Within r²SCAN ΔSCF on r²SCAN+rVV10 geometries, a C atom (in a molecule with no bond to the surface; bonded to 3 H and C) of intact adsorbed butanal on hydroxylated α-Al2O3(0001) surface with 15.3 bridging OH groups per nm² (θ = 0.73 nm⁻²) is found to have a BE(C 1s) relative to E_vac of the surface prior to adsorption (single-line experimental calibration) of 289.81 eV.
A C atom (in C2H5Zn; bonded to 2 H, C and Zn) of the adsorbed product of the step O-H* + ZnEt2 → O-ZnEt* + C2H6 on hydroxylated wurtzite ZnO(10-10), with 3.0 terminal OH, 3.0 bridging OH and 3.0 H2O per nm² (coverage 0.75 per nm²) was studied in PBEsol ΔSCF on r²SCAN+rVV10 geometries (remark: its lab check passed, but had no case like this; the product may have lower forms), where its BE(C 1s) relative to E_vac of the surface prior to adsorption (single-line experimental calibration) equals 288.56 eV.
A C atom (in C9H24N3Zr; bonded to 3 H and C; one of 3 alike) of the adsorbed product of the step N-H* + Zr(NEtMe)4 → N-Zr(NEtMe)3* + HNEtMe on β-Si3N4 (0001) facet functionalized with NH2 at 6.0/nm² and NH at 6.0/nm² (θ = 0.67 nm⁻²) was studied in PBEsol ΔSCF on r²SCAN+rVV10 geometries (remark: its lab check passed, but had no case like this; the product may have lower forms), where its BE(C 1s) relative to E_vac of the surface prior to adsorption (single-line experimental calibration) equals 288.87 eV.
Within HSE06 ΔSCF on r²SCAN+rVV10 geometries, a C atom (bonded to 3 H and C; one of 2 alike) of intact adsorbed Ru(EtCp)2 on Si0.5Ge0.5(100)-p(2×2) (clean, asymmetric-dimer model) (θ = 0.82 nm⁻²) (remark: its lab check passed, but had no case like this; one random arrangement of the alloy; partly dissociated, with a bond stretched by over 18%) is found to have a BE(C 1s) relative to E_vac of the surface prior to adsorption (single-line experimental calibration) of 289.95 eV.
Within r²SCAN ΔSCF on r²SCAN+rVV10 geometries, a C atom (bonded to 3 H and S) of intact adsorbed MeSH on fluorinated m-HfO2(-111) at a coverage of 18.3 F atoms nm⁻² (θ = 0.76 nm⁻²) (remark: its lab check passed, but had no case like this; the surface is metastable, as it has a lower form; a bond of the surface opens) is found to have a BE(C 1s) relative to E_vac of the surface prior to adsorption (single-line experimental calibration) of 291.54 eV.
Within HSE06 ΔSCF on r²SCAN+rVV10 geometries, a C atom (in C6H18N3Sn; bonded to 3 H and N; one of 6 alike) of reacted Sn(NMe2)4 (split into C6H18FN3Sn (with F from the slab, with no bond to the surface) and C2H6N (on Si)) on F-terminated Si(100)-(2×1) (one F per dimer atom) (θ = 0.85 nm⁻²) (remark: its lab check passed, but had no case like this; other products may be lower) is found to have a BE(C 1s) relative to E_vac of the surface prior to adsorption (single-line experimental calibration) of 291.47 eV.
A C atom (bonded to 3 H and N; one of 3 alike) of intact adsorbed AlH3(NMe3) on H/Ru(0001) (1 ML, fcc hollow) (θ = 0.99 nm⁻²) was studied in RPBE ΔSCF on r²SCAN+rVV10 geometries (remark: its lab check passed, but had no case like this; the hole is probably overscreened in this small cell; a charge-transfer final state, so the main line may lie higher), where its binding energy of the C 1s photoemission line (zero at the Fermi level, calibrated using one measured line) equals 286.98 eV.
A C atom (bonded to 3 C) of intact adsorbed Pt(MeCp)Me3 on distorted form of the adsorbate-free c-TaN(100) surface (θ = 0.65 nm⁻²) was studied in PBEsol ΔSCF on r²SCAN+rVV10 geometries (remark: its lab check passed, but had no case like this; the thin slab distorts; the surface is metastable, as it has a lower form; partly dissociated, with a bond stretched by over 18%; the slab is probably too thin, so it may be 0.4 eV off), where its binding energy of the C 1s photoemission line (zero at the Fermi level, calibrated using one measured line) equals 284.63 eV.